DFT results

r²SCAN predicts that RhNi8La3 (R-3m) has a magnetic polarization J of 0.11 T and a P(EF) of -43 %. r²SCAN predicts that Pt3FeZr2Si4 (P-4m2) has a magnetic polarization J of 0.044 T and a P(EF) of -4 %. r²SCAN gives Pu3CaTl4O12 (Im-3m) a magnetic polarization J of 0.22 T. r²SCAN gives NaNpO3 (Cc) a magnetic polarization J of 0.33 T. r²SCAN gives KPuO5As (C2/c) a magnetic polarization J of 0.36 T. r²SCAN predicts that AuTi3O (Pm-3m) has a magnetic polarization J of 0.32 T and a P(EF) of 56 %. r²SCAN gives Al6Co5Cr (Cmmm) a magnetic polarization J of 0.33 T and a P(EF) of 6 %. r²SCAN gives V5CrGa2 (P-4m2) a magnetic polarization J of 0.037 T and a P(EF) of -20 %.